Computed values

Compound; Case; Theory; Remark; Result
TiN(111), with a full layer of O in the places of the next N, and H on one O in three, carrying the product of O-H* + Ru(tmm)(CO)3 → O-Ru(CO)3(tmm·H)*; reaction Ru(CO)3(tmm·H)* + H2 → RuH(CO)3(tmm·H)* + H* (with that H on an atom that held the fragment), 0.93 nm² cell, gas at 10 Pa; transition-state theory on r2SCAN+rVV10; "not checked against measurements; a by-product's leaving isn't counted; a product has no bond to the surface, and might desorb; from a constrained structure, not a true saddle; other bonds change too; the precursor's own reaction is doubtful; the product can fall back, so it assumes a further step that takes 1 s; the reference surface relaxed to a lower form; with estimated vibrations"; "log10(net TOF / s⁻¹) at 150 °C, without competing reactions -6.8; log10(net TOF / s⁻¹) at 250 °C, without competing reactions -7.5; log10(net TOF / s⁻¹) at 350 °C, without competing reactions -8.0; log10(net TOF / s⁻¹) at 450 °C, without competing reactions -8.3"
bare Cu(100) surface; tricarbonyl(trimethylenemethane)ruthenium adsorbed, 1.01 nm² cell; transition-state theory on r2SCAN+rVV10; the adsorbed molecule has a nearly broken bond; "Arrhenius activation energy of molecular desorption at 250 °C 2.08 eV; log10 of the pre-exponential factor for molecular desorption in s⁻¹ at 250 °C 17.4; log10 of the molecular desorption rate constant in s⁻¹ at 150 °C -7.3; log10 of the molecular desorption rate constant in s⁻¹ at 250 °C -2.6; log10 of the molecular desorption rate constant in s⁻¹ at 350 °C 0.6; log10 of the molecular desorption rate constant in s⁻¹ at 450 °C 2.9"
a-HfO₂ slab with 6.7 surface OH per nm²; "reaction O-H* + HfCp(NMe2)3 → O-Hf(C5H5)(NMe2)2* + HNMe2 (HfCp(NMe2)3 = (cyclopentadienyl)tris(dimethylamido)hafnium) at a full inhibitor layer of trimethoxy(phenyl)silane (bound by SiPh(OMe)3 + H* → SiC8H11O2* + CH4O; 2.5 per nm²), less one molecule per cell,, 1.19 nm² cell"; rev-vdW-DF2//r2SCAN+rVV10; "not checked against measurements; a surface atom is drawn up, over an unknown barrier; one patch of a glass that a learned potential made; the reference layer relaxed to a lower form"; "reaction energy to the adsorbed products, relative to the separated reactants -0.43 eV; net reaction energy with reactants and products at infinite separation -0.33 eV"
bare Ru(0001) surface; "reaction [C6H13S]* + Ru(EtCp)2 → EtCp* + [C6H13S]Ru(EtCp) (Ru(EtCp)2 = bis(ethylcyclopentadienyl)ruthenium) at a full inhibitor layer of hexanethiol (bound by HexSH → C6H13S* + ½ H2; 5.7 per nm²), less one molecule per cell,, 1.57 nm² cell, gas at 10 Pa"; transition-state theory on r2SCAN+rVV10; "not checked against measurements; an inhibitor lifts off the surface, over an unknown barrier; from a constrained structure, not a true saddle; includes a rearrangement of the surface; the top may be a constrained point on the way into the layer; with estimated vibrations"; log10 of the surface reaction rate constant relative to the adsorbed state, k in s⁻¹, T = 250 °C -19.4
bare W(110) surface; "reaction HfCp2Cl2 → Hf(C5H5)2Cl* + Cl* (HfCp2Cl2 = dichlorobis(cyclopentadienyl)hafnium) at a full inhibitor layer of aniline (bound by aniline → C6H6N* + ½ H2; 2.7 per nm²), 1.48 nm² cell"; r2SCAN+rVV10; not checked against measurements; reaction energy to the adsorbed products, relative to the separated reactants -0.91 eV
methylated amorphous SiO2 (a model of SiOCH), with 2.8 Si-CH3 and 1.4 OH per nm²; "bis(1-dimethylamino-2-propoxo)nickel adsorbed on a full inhibitor layer of (dimethylamino)trimethylsilane (bound by SiMe3(NMe2) + H* → SiC3H9* + C2H7N; 0.7 per nm²), 1.45 nm² cell, gas at 10 Pa"; transition-state theory on r2SCAN+rVV10; "not checked against measurements; one patch of a glass that a learned potential made; the slab may have a lower form; with estimated vibrations"; log10 of the fractional coverage of physisorbed or chemisorbed intact molecules in equilibrium with the gas at 250 °C, not counting reactions -7.3
a-Al₂O₃ slab with 7.2 surface OH per nm²; "reaction GaCl3 → GaCl2* + Cl* at a full inhibitor layer of aniline (bound by aniline + OH* → C6H6N* + H2O; 4.5 per nm²), 1.11 nm² cell, gas at 10 Pa"; transition-state theory on HSE06-D3(BJ)//r2SCAN+rVV10; "not checked against measurements; in the adsorbed product the ligand only bridges to the surface; one patch of a glass that a learned potential made; the product can fall back, so it assumes a further step that takes 1 s; the slab has a lower form; with estimated vibrations"; "log10(net TOF / s⁻¹) at 150 °C, without competing reactions -14.1; log10(net TOF / s⁻¹) at 250 °C, without competing reactions -14.0; log10(net TOF / s⁻¹) at 350 °C, without competing reactions -13.9"